Relaxed structures from a DFT study of Y on Mo's site at the 1/2⟨111⟩ 71° mixed dislocation in Mo (Im-3m)

They can include metastable forms and reference structures, such as a clean host or a free molecule. Learned potentials proposed many of the starting structures, and made any amorphous part.

The defect in the dipole's cell (Mo608Y), relaxed in PBEsol with the first 411 atoms held:
609
Lattice="37.2058 0 -0.4518 1.2365 31.0146 0.4354 0 0 8.1315" pbc="T T T"
Mo 25.064 1.937 -0.149
Mo 32.927 1.933 -0.083
Mo 28.993 4.07 -0.117
Mo 36.82 4.25 -0.085
Mo 21.181 4.267 -0.144
Mo 25.13 6.333 -0.12
Mo 32.86 6.316 -0.112
Mo 17.371 6.608 -0.111
Mo 28.992 8.49 -0.117
Mo 36.648 8.634 -0.127
Mo 21.357 8.67 -0.1
Mo 13.905 9.036 0.001
Mo 17.725 11.089 -0.047
Mo 14.124 13.567 0.037
Mo 17.855 15.637 0.018
Mo 10.41 11.468 0.111
Mo 10.399 15.875 0.106
Mo 6.924 9.01 0.228
Mo 6.688 13.537 0.182
Mo 22.271 30.952 0.219
Mo 3.434 6.584 0.337
Mo 3.089 11.046 0.273
Mo 30.23 30.675 0.32
Mo 3.693 2.279 0.429
Mo 7.634 4.643 0.438
Mo 38.205 30.953 0.424
Mo 7.77 0.3 0.521
Mo 15.705 0.194 0.643
Mo 11.747 2.535 0.604
Mo 19.779 2.158 0.719
Mo 15.888 4.507 0.737
Mo 11.963 6.821 0.708
Mo 27.685 1.873 0.775
Mo 35.569 2.031 0.842
Mo 31.592 4.093 0.797
Mo 23.794 4.17 0.767
Mo 27.705 6.286 0.785
Mo 35.445 6.386 0.794
Mo 19.969 6.503 0.786
Mo 31.546 8.502 0.784
Mo 23.896 8.584 0.795
Mo 16.336 8.886 0.841
Mo 20.198 10.967 0.831
Mo 16.582 13.432 0.902
Mo 5.072 28.987 0.946
Mo 9.275 9.206 1.041
Mo 12.848 11.391 0.952
Mo 9.16 13.642 1.036
Mo 12.898 15.846 0.98
Mo 16.654 17.957 0.961
Mo 9.136 18.08 1.014
Mo 5.331 20.204 1.024
Mo 12.914 20.298 0.997
Mo 16.745 22.435 0.993
Mo 9.094 22.517 1.004
Mo 5.196 24.632 0.994
Mo 12.935 24.733 1.003
Mo 16.847 26.849 1.021
Mo 9.049 26.926 0.991
Mo 12.955 29.146 1.013
Mo 5.542 11.198 1.137
Mo 5.418 15.718 1.07
Mo 20.862 28.861 1.069
Mo 24.936 30.825 1.146
Mo 6.079 6.699 1.244
Mo 1.978 8.735 1.219
Mo 2.253 4.361 1.279
Mo 32.871 30.719 1.268
Mo 2.436 0.066 1.365
Mo 6.379 2.417 1.367
Mo 36.948 28.74 1.36
Mo 10.411 0.344 1.469
Mo 10.405 4.759 1.465
Mo 18.37 0.067 1.57
Mo 22.428 2.039 1.639
Mo 14.434 2.425 1.569
Mo 30.302 1.872 1.702
Mo 26.396 4.1 1.68
Mo 34.199 4.157 1.712
Mo 18.549 4.379 1.656
Mo 30.28 6.28 1.691
Mo 22.553 6.41 1.687
Mo 14.726 6.717 1.691
Mo 26.442 8.519 1.693
Mo 34.1 8.553 1.686
Mo 18.83 8.77 1.719
Mo 22.694 10.862 1.719
Mo 15.277 11.234 1.798
Mo 19.039 13.299 1.776
Mo 19.135 17.845 1.843
Mo 11.562 9.219 1.891
Mo 11.65 13.653 1.893
Mo 7.902 15.827 1.942
Mo 15.384 15.757 1.855
Mo 11.649 18.09 1.903
Mo 15.437 20.244 1.889
Mo 7.852 20.278 1.916
Mo 19.283 22.349 1.888
Mo 3.993 22.384 1.915
Mo 11.648 22.529 1.905
Mo 7.78 24.703 1.9
Mo 15.511 24.686 1.909
Mo 3.821 26.769 1.873
Mo 19.46 26.752 1.932
Mo 11.648 26.949 1.905
Mo 7.714 29.086 1.871
Mo 15.577 29.082 1.937
Mo 7.973 11.368 1.982
Mo 4.231 13.387 2.03
Mo 4.138 17.908 1.959
Mo 23.527 28.731 1.992
Mo 0.83 6.478 2.149
Mo 4.482 8.855 2.097
Mo 0.609 10.919 2.105
Mo 27.591 30.718 2.084
Mo 1.02 2.149 2.216
Mo 4.919 4.491 2.198
Mo 8.834 6.815 2.218
Mo 35.532 30.827 2.206
Mo 5.109 0.192 2.293
Mo 9.07 2.532 2.331
Mo 13.05 0.301 2.416
Mo 17.114 2.289 2.507
Mo 13.177 4.653 2.495
Mo 25.064 1.937 2.562
Mo 32.927 1.933 2.628
Mo 28.993 4.07 2.593
Mo 36.82 4.25 2.625
Mo 21.181 4.267 2.567
Mo 25.13 6.333 2.59
Mo 32.86 6.316 2.599
Mo 17.371 6.608 2.6
Mo 28.992 8.49 2.594
Mo 36.648 8.634 2.584
Mo 21.357 8.67 2.61
Mo 13.905 9.036 2.712
Mo 17.725 11.089 2.663
Mo 14.124 13.567 2.748
Mo 17.855 15.637 2.729
Mo 2.414 28.87 2.735
Mo 10.41 11.467 2.822
Mo 10.399 15.875 2.816
Mo 6.629 18.014 2.839
Mo 14.158 18.044 2.789
Mo 17.947 20.157 2.78
Mo 10.383 20.311 2.812
Mo 6.541 22.465 2.813
Mo 14.199 22.5 2.805
Mo 18.088 24.609 2.811
Mo 10.36 24.739 2.807
Mo 6.441 26.862 2.786
Mo 14.244 26.919 2.819
Mo 10.339 29.147 2.796
Mo 6.924 9.01 2.939
Mo 6.688 13.537 2.893
Mo 18.212 28.98 2.86
Mo 22.271 30.952 2.93
Mo 3.434 6.584 3.047
Mo 3.089 11.046 2.983
Mo 30.23 30.675 3.031
Mo 3.693 2.279 3.139
Mo 7.634 4.643 3.148
Mo 38.205 30.953 3.135
Mo 7.77 0.3 3.232
Mo 11.747 2.535 3.315
Mo 15.705 0.194 3.353
Mo 19.779 2.158 3.43
Mo 15.888 4.507 3.448
Mo 11.963 6.821 3.419
Mo 27.685 1.873 3.485
Mo 31.592 4.093 3.508
Mo 23.794 4.17 3.477
Mo 27.705 6.286 3.495
Mo 35.445 6.386 3.505
Mo 19.969 6.503 3.497
Mo 31.546 8.502 3.495
Mo 23.896 8.584 3.505
Mo 20.198 10.967 3.542
Mo 35.569 2.031 3.553
Mo 16.336 8.886 3.552
Mo 16.582 13.432 3.612
Mo 12.848 11.391 3.662
Mo 9.16 13.642 3.746
Mo 12.898 15.846 3.691
Mo 16.654 17.957 3.672
Mo 9.136 18.08 3.725
Mo 5.331 20.204 3.735
Mo 12.914 20.298 3.707
Mo 16.745 22.435 3.704
Mo 9.094 22.517 3.714
Mo 5.196 24.632 3.704
Mo 12.935 24.733 3.714
Mo 16.847 26.849 3.732
Mo 9.049 26.926 3.701
Mo 5.072 28.987 3.657
Mo 12.955 29.146 3.724
Mo 9.274 9.205 3.752
Mo 5.542 11.198 3.848
Mo 5.418 15.718 3.78
Mo 20.862 28.861 3.78
Mo 1.978 8.735 3.929
Mo 24.936 30.825 3.857
Mo 2.253 4.361 3.99
Mo 6.079 6.699 3.954
Mo 32.871 30.719 3.978
Mo 2.436 0.066 4.075
Mo 6.379 2.417 4.078
Mo 36.948 28.74 4.071
Mo 10.411 0.344 4.179
Mo 10.405 4.759 4.176
Mo 18.37 0.067 4.28
Mo 22.428 2.039 4.349
Mo 14.434 2.425 4.279
Mo 30.302 1.872 4.413
Mo 26.396 4.1 4.39
Mo 34.199 4.157 4.423
Mo 18.549 4.379 4.367
Mo 30.28 6.28 4.402
Mo 22.553 6.41 4.398
Mo 14.726 6.717 4.402
Mo 26.442 8.519 4.404
Mo 34.1 8.553 4.396
Mo 18.83 8.77 4.429
Mo 22.694 10.862 4.429
Mo 15.277 11.234 4.509
Mo 19.039 13.299 4.487
Mo 11.562 9.219 4.602
Mo 11.65 13.653 4.603
Mo 15.384 15.757 4.565
Mo 19.135 17.845 4.553
Mo 11.649 18.09 4.613
Mo 15.437 20.244 4.6
Mo 7.852 20.278 4.627
Mo 19.283 22.349 4.599
Mo 3.993 22.384 4.626
Mo 11.648 22.529 4.616
Mo 7.78 24.703 4.61
Mo 15.511 24.686 4.619
Mo 3.821 26.769 4.584
Mo 19.46 26.752 4.642
Mo 11.648 26.949 4.616
Mo 7.714 29.086 4.581
Mo 15.577 29.082 4.647
Mo 7.973 11.368 4.693
Mo 4.231 13.387 4.741
Mo 7.902 15.827 4.653
Mo 4.138 17.908 4.669
Mo 23.527 28.731 4.703
Mo 4.482 8.855 4.808
Mo 0.609 10.919 4.816
Mo 27.591 30.718 4.794
Mo 1.02 2.149 4.926
Mo 4.919 4.491 4.909
Mo 0.83 6.478 4.86
Mo 8.834 6.815 4.928
Mo 35.532 30.827 4.917
Mo 5.109 0.192 5.004
Mo 9.07 2.532 5.041
Mo 13.05 0.301 5.126
Mo 17.114 2.289 5.218
Mo 13.177 4.653 5.205
Mo 25.064 1.937 5.272
Mo 32.927 1.933 5.338
Mo 28.993 4.07 5.304
Mo 36.82 4.25 5.336
Mo 21.181 4.267 5.277
Mo 25.13 6.333 5.301
Mo 32.86 6.316 5.309
Mo 17.371 6.608 5.31
Mo 28.992 8.49 5.304
Mo 36.648 8.634 5.294
Mo 21.357 8.67 5.321
Mo 13.905 9.036 5.422
Mo 17.725 11.089 5.374
Mo 17.855 15.637 5.439
Mo 2.414 28.87 5.445
Mo 10.41 11.467 5.532
Mo 14.124 13.567 5.459
Mo 10.399 15.875 5.527
Mo 14.158 18.044 5.5
Mo 17.947 20.157 5.49
Mo 10.383 20.311 5.522
Mo 6.541 22.465 5.524
Mo 14.199 22.5 5.516
Mo 18.088 24.609 5.522
Mo 10.36 24.739 5.518
Mo 6.441 26.862 5.497
Mo 14.244 26.919 5.529
Mo 10.339 29.147 5.507
Mo 6.924 9.01 5.649
Mo 6.688 13.537 5.603
Mo 6.629 18.014 5.55
Mo 18.212 28.98 5.57
Mo 22.271 30.952 5.64
Mo 3.089 11.046 5.694
Mo 30.23 30.675 5.741
Mo 3.693 2.279 5.85
Mo 3.434 6.584 5.758
Mo 38.205 30.953 5.845
Mo 7.77 0.3 5.942
Mo 7.634 4.642 5.859
Mo 11.747 2.535 6.025
Mo 15.705 0.194 6.064
Mo 19.779 2.158 6.14
Mo 11.963 6.821 6.129
Mo 27.685 1.873 6.196
Mo 31.592 4.093 6.218
Mo 23.794 4.17 6.188
Mo 15.888 4.507 6.158
Mo 27.705 6.286 6.206
Mo 35.445 6.386 6.215
Mo 19.969 6.503 6.207
Mo 31.546 8.502 6.205
Mo 23.896 8.584 6.216
Mo 35.569 2.031 6.263
Mo 16.336 8.886 6.262
Mo 20.198 10.967 6.252
Mo 16.582 13.432 6.323
Mo 12.848 11.39 6.373
Mo 12.898 15.846 6.401
Mo 16.654 17.957 6.382
Mo 9.136 18.08 6.435
Mo 5.331 20.204 6.445
Mo 12.914 20.298 6.418
Mo 16.745 22.435 6.415
Mo 9.094 22.517 6.425
Mo 5.196 24.632 6.415
Mo 12.935 24.733 6.424
Mo 16.847 26.849 6.442
Mo 9.049 26.926 6.412
Mo 5.072 28.987 6.367
Mo 12.955 29.146 6.434
Mo 9.274 9.206 6.463
Mo 9.16 13.642 6.457
Mo 5.418 15.718 6.491
Mo 20.862 28.861 6.49
Mo 1.978 8.735 6.64
Mo 5.542 11.198 6.558
Mo 24.936 30.826 6.567
Mo 2.253 4.361 6.7
Mo 6.079 6.699 6.665
Mo 32.871 30.719 6.689
Mo 2.436 0.066 6.786
Mo 6.379 2.417 6.789
Mo 36.948 28.74 6.781
Mo 10.411 0.344 6.89
Mo 10.405 4.758 6.887
Mo 18.37 0.067 6.991
Mo 14.434 2.425 6.99
Mo 30.302 1.872 7.124
Mo 22.428 2.039 7.06
Mo 26.396 4.1 7.101
Mo 34.199 4.157 7.134
Mo 18.549 4.379 7.078
Mo 30.28 6.28 7.113
Mo 22.553 6.41 7.109
Mo 14.726 6.717 7.113
Mo 26.442 8.519 7.115
Mo 34.1 8.553 7.107
Mo 18.83 8.77 7.14
Mo 22.694 10.862 7.14
Mo 15.277 11.234 7.22
Mo 19.039 13.299 7.198
Mo 11.562 9.219 7.313
Mo 11.65 13.653 7.314
Mo 15.384 15.757 7.276
Mo 19.135 17.845 7.264
Mo 11.649 18.09 7.324
Mo 15.437 20.244 7.311
Mo 7.852 20.278 7.338
Mo 19.283 22.349 7.31
Mo 3.993 22.384 7.337
Mo 11.648 22.529 7.327
Mo 7.78 24.703 7.321
Mo 15.511 24.686 7.33
Mo 3.821 26.769 7.295
Mo 11.648 26.949 7.327
Mo 7.714 29.086 7.292
Mo 7.973 11.368 7.404
Mo 7.902 15.827 7.364
Mo 4.138 17.908 7.38
Mo 19.46 26.752 7.353
Mo 23.527 28.731 7.413
Mo 15.577 29.082 7.358
Mo 4.482 8.855 7.519
Mo 0.609 10.919 7.527
Mo 4.231 13.387 7.452
Mo 27.591 30.718 7.504
Mo 1.02 2.149 7.637
Mo 4.919 4.491 7.62
Mo 0.83 6.478 7.571
Mo 8.834 6.815 7.639
Mo 35.532 30.827 7.627
Mo 5.109 0.192 7.715
Mo 13.05 0.301 7.837
Mo 9.07 2.532 7.752
Mo 17.114 2.289 7.929
Mo 13.177 4.653 7.916
Mo 14.158 18.044 8.211
Mo 17.947 20.157 8.201
Mo 10.383 20.311 8.233
Mo 6.541 22.465 8.235
Mo 14.199 22.5 8.227
Mo 18.088 24.609 8.233
Mo 10.36 24.739 8.229
Mo 6.441 26.862 8.208
Mo 14.244 26.919 8.24
Mo 2.414 28.87 8.156
Mo 10.339 29.147 8.218
Mo 6.629 18.014 8.261
Mo 18.212 28.98 8.281
Mo 36.505 13.108 -0.171
Mo 32.79 10.737 -0.128
Mo 25.202 10.772 -0.102
Mo 28.99 12.922 -0.115
Mo 21.505 13.173 -0.054
Mo 32.745 15.176 -0.147
Mo 25.254 15.259 -0.067
Mo 28.966 17.304 -0.078
Mo 21.599 17.719 0.012
Mo 25.35 19.786 0
Mo 21.807 22.249 0.07
Mo 25.915 24.302 0.096
Mo 22.091 26.64 0.132
Mo 2.951 15.58 0.2
Mo 26.204 28.598 0.219
Mo 30.237 26.276 0.324
Mo 34.264 28.604 0.422
Mo 34.565 24.325 0.543
Mo 35.105 19.819 0.646
Mo 35.226 15.296 0.719
Mo 27.726 10.716 0.791
Mo 35.311 10.813 0.765
Mo 31.507 12.929 0.775
Mo 23.984 13.06 0.827
Mo 27.745 15.172 0.804
Mo 31.491 17.348 0.772
Mo 31.375 21.844 0.76
Mo 20.319 15.508 0.894
Mo 24.054 17.584 0.888
Mo 27.769 19.633 0.864
Mo 24.298 22.134 0.949
Mo 20.441 20.052 0.958
Mo 1.461 22.285 1.021
Mo 20.671 24.516 1.002
Mo 1.184 26.658 0.961
Mo 1.668 17.774 1.081
Mo 28.672 24.221 1.085
Mo 24.749 26.513 1.051
Mo 1.772 13.242 1.158
Mo 28.892 28.489 1.185
Mo 33.013 26.385 1.352
Mo 37.564 19.973 1.517
Mo 37.21 24.435 1.452
Mo 37.693 15.436 1.589
Mo 33.963 17.47 1.611
Mo 33.729 22.018 1.562
Mo 30.257 10.703 1.687
Mo 26.477 12.964 1.711
Mo 34.015 12.998 1.659
Mo 30.246 15.122 1.69
Mo 30.226 19.548 1.741
Mo 22.783 15.379 1.771
Mo 26.504 17.447 1.758
Mo 22.91 19.93 1.836
Mo 26.722 21.986 1.797
Mo 23.267 24.412 1.9
Mo 27.455 26.381 2.006
Mo 31.573 28.493 2.168
Mo 31.816 24.219 2.286
Mo 35.728 26.53 2.3
Mo 36.166 22.163 2.398
Mo 36.507 13.107 2.539
Mo 36.416 17.632 2.466
Mo 32.685 19.653 2.51
Mo 32.789 10.735 2.582
Mo 25.203 10.774 2.609
Mo 28.988 12.921 2.592
Mo 32.743 15.18 2.561
Mo 25.255 15.256 2.641
Mo 28.983 17.345 2.609
Mo 29.075 21.82 2.61
Mo 21.505 13.173 2.656
Mo 21.598 17.717 2.722
Mo 25.354 19.784 2.708
Mo 2.826 20.099 2.845
Mo 21.806 22.251 2.78
Mo 25.914 24.307 2.807
Mo 2.606 24.541 2.801
Mo 22.091 26.64 2.843
Mo 2.951 15.58 2.91
Mo 26.204 28.596 2.93
Mo 30.237 26.271 3.034
Mo 34.265 28.604 3.133
Mo 34.564 24.326 3.257
Mo 35.223 15.295 3.432
Mo 35.108 19.82 3.356
Mo 27.726 10.714 3.504
Mo 35.31 10.813 3.476
Mo 31.509 12.931 3.489
Mo 23.982 13.059 3.539
Mo 27.737 15.16 3.514
Mo 31.489 17.357 3.461
Mo 31.369 21.834 3.457
Mo 20.319 15.508 3.605
Mo 24.054 17.586 3.601
Mo 27.775 19.629 3.555
Mo 20.443 20.051 3.669
Mo 24.297 22.132 3.662
Mo 1.462 22.286 3.733
Mo 20.671 24.516 3.714
Mo 1.184 26.657 3.672
Mo 1.669 17.774 3.794
Mo 28.675 24.214 3.788
Mo 24.748 26.513 3.763
Mo 1.772 13.241 3.869
Mo 28.893 28.489 3.895
Mo 33.018 26.392 4.06
Mo 37.557 19.973 4.226
Mo 37.21 24.436 4.162
Mo 37.693 15.435 4.299
Mo 33.966 17.478 4.31
Mo 30.235 19.548 4.325
Mo 33.729 22.014 4.262
Mo 30.257 10.703 4.397
Mo 26.479 12.968 4.421
Mo 34.017 12.994 4.369
Mo 30.236 15.122 4.386
Mo 22.783 15.38 4.481
Mo 26.507 17.439 4.458
Mo 22.903 19.929 4.546
Mo 26.723 21.99 4.496
Mo 23.267 24.412 4.611
Mo 27.46 26.374 4.714
Mo 31.574 28.492 4.878
Mo 31.815 24.226 4.99
Mo 35.727 26.529 5.012
Mo 36.165 22.166 5.111
Mo 36.416 17.63 5.178
Mo 32.691 19.656 5.201
Mo 32.789 10.736 5.294
Mo 25.203 10.774 5.32
Mo 28.989 12.919 5.306
Mo 36.506 13.108 5.251
Mo 32.736 15.192 5.271
Mo 28.981 17.336 5.298
Mo 29.068 21.83 5.306
Mo 21.504 13.173 5.367
Mo 25.252 15.256 5.355
Mo 21.599 17.718 5.434
Mo 25.357 19.783 5.417
Mo 21.807 22.25 5.493
Mo 25.913 24.306 5.521
Mo 2.606 24.542 5.513
Mo 2.951 15.58 5.621
Mo 2.828 20.1 5.556
Mo 22.091 26.64 5.554
Mo 26.205 28.597 5.641
Mo 30.237 26.276 5.744
Mo 34.266 28.606 5.844
Mo 34.563 24.321 5.967
Mo 35.224 15.299 6.14
Mo 31.506 17.315 6.148
Mo 35.111 19.822 6.063
Mo 31.369 21.895 6.133
Mo 27.725 10.717 6.213
Mo 35.312 10.811 6.187
Mo 31.506 12.932 6.196
Mo 23.984 13.06 6.249
Mo 27.736 15.156 6.222
Mo 27.728 19.632 6.237
Mo 20.319 15.509 6.316
Mo 24.057 17.583 6.31
Mo 20.438 20.052 6.38
Mo 24.302 22.133 6.372
Mo 1.46 22.284 6.443
Mo 20.671 24.516 6.424
Mo 1.184 26.657 6.382
Mo 1.667 17.775 6.503
Mo 28.681 24.227 6.491
Mo 24.751 26.513 6.473
Mo 1.772 13.241 6.579
Mo 28.892 28.489 6.605
Mo 33.012 26.385 6.77
Mo 37.555 19.973 6.938
Mo 37.211 24.436 6.873
Mo 37.694 15.435 7.009
Mo 33.96 17.476 7.026
Mo 33.718 22.013 6.977
Mo 30.257 10.702 7.108
Mo 26.481 12.972 7.133
Mo 34.013 13.002 7.078
Mo 30.241 15.126 7.104
Y 30.231 19.562 7.099
Mo 22.782 15.379 7.192
Mo 26.51 17.446 7.174
Mo 26.733 21.985 7.212
Mo 22.912 19.929 7.256
Mo 23.267 24.412 7.321
Mo 27.46 26.375 7.427
Mo 31.574 28.493 7.589
Mo 31.808 24.232 7.714
Mo 35.725 26.529 7.722
Mo 36.162 22.164 7.82
Mo 36.413 17.629 7.888
Mo 32.732 19.657 7.959
Mo 29.074 21.883 8.065
Mo 2.606 24.541 8.223
Mo 2.831 20.099 8.266
